Simulation summary

Crystal	Case	Method	Calculated energy band gap [eV]
SnSeTe	nanosheet, parallel-stacked bilayer, Te on top of Te	revPBE+D3(BJ)	0.00